First-principles data

InGaZnO4 in the amorphous state, Ga atom (bonded to 4 O; 3.45 Å from the defect) at an O vacancy (charge 0; the missing O was bonded to 1 In, 1 Ga and 1 Zn; nearest metals Ga at 1.8 Å, In at 2.1 Å, Zn at 2.4 Å, Ga at 2.8 Å and Ga at 3.2 Å) by LAK on r2SCAN geometries (remark: such values missed their lab check; a learned potential made the glass; it may ionize in a larger cell) → C_Q (e²qQ/h) of ⁷¹Ga 17.7 MHz